Computed values

1. GaRhCrTi (F4̄3m): r²SCAN cell volume per atom 14 Å^3/atom
2. Nd4N2S3 (C2/m): r²SCAN splitting of the top two valence bands 0.64 eV
3. Pd₄Ca₃Sb₂ (C2/m): r²SCAN real part of the dielectric function at 633 nm -3.4, ε_2 at 633 nm 14
4. Au₂Ag₂Ca₇ (Imm2): r²SCAN elastic tensor component C11 45.4 GPa, elastic tensor component C12 32.6 GPa, elastic tensor component C13 31.2 GPa, elastic tensor component C22 48.6 GPa, elastic tensor component C23 21.3 GPa, elastic tensor component C33 49.4 GPa